Calculated properties

r2SCAN+rVV10 run on As2Se3 in non-crystalline form, reaction As-As + H2 → As-H + H-As of one molecule with one As-As bond, at one 2.51 Å bond picked for a low transition state and as typical, with the attacked As bonded to 1 Se and 2 As, and the leaving As to 2 Se and 1 As at angles of 89° and 107° to the bond, at the transition state (remark: a learned potential made the glass; other bonds change too) finished: imaginary frequency ν‡ with the rest of the glass network frozen = 286 cm⁻¹, distance of the leaving As from the As under attack = 2.51 Å, As–H attack distance (target atom to the attacking atom of the molecule) = 2.84 Å, interatomic distance between the reacting molecule's attacking H and the migrating H = 1.23 Å, distance of the transferred hydrogen atom from the leaving arsenic atom = 1.64 Å